| Formula | System | Method | Remark | Rigid dissociation energy for loss of neutral Cl (no atoms relaxed) [eV] |
|---|---|---|---|---|
| α-quartz SiO2(0001) with 9.7 geminal silanols per nm² after addition of 4.2 HCl per nm² | recoil ejection of Cl from the surface, kick along the outward normal to the Cl atom, which has no covalent bonds to the surface and lies 1.03 Å below the highest atom, 1.44 nm² cell at 0 K | HSE06 on r2SCAN geometries | not checked against measurements; it's an ion on the surface but leaves neutral, so this includes moving an electron | 5.63 |